DFT (PBEsol) predicts that TiCo8 (I4/mmm) (-1.6% uniaxial strain along [001]) has a volume of 11 Å³/atom.
r2SCAN meta-GGA gives Ca2Au2Cd3 (C2/m, no. 12) a volume of 23 Å³/atom.
HSE06 hybrid DFT gives W3Si2 (P4/mbm, no. 127) a bulk modulus of 278 GPa.
r2SCAN meta-GGA gives NbAs2 (C2/m, no. 12) (C2 before optimization) a bulk modulus of 135 GPa.
RS-DDH predicts that CH3SiNO (Pnma, no. 62) (+1% (001) biaxial strain) has a calculated band gap of 9.3 eV.
r2SCAN meta-GGA predicts that ZrCo5 (F-43m, no. 216) (-3.6% [111] uniaxial strain, lateral dimensions fixed) has a net magnetic moment of 1.2 μB/atom.
PET-MAD-S 1.6 (machine-learned potential) gives PbCd4S5 (I4/mmm, no. 139) a bulk modulus of 70 GPa.
r2SCAN meta-GGA gives Sc3RuIr2Pb3 (P-62m, no. 189) (remark: doubtful) a density of states within about 0.2 eV of the Fermi level of 0.442 states/eV per atom.
v2-sregTM gives V2MoNi (P4/mmm, no. 123) (at 3 GPa) a density of states within about 0.2 eV of the Fermi level of 1.260 states/eV per atom.
DFT (PBEsol) gives Sr2HfPtO6 (C2/m, no. 12) a calculated smallest direct gap of 1.785 eV.
DFT (PBEsol) gives Mn2FePtNi2 (P4mm) a volume of 12 Å³/atom.
rSCAN predicts that Tl2GeClBr3 (Immm, no. 71) (remark: doubtful) has an extinction coefficient at 589 nm of 0.205 and a refractive index at 193 nm of 1.338.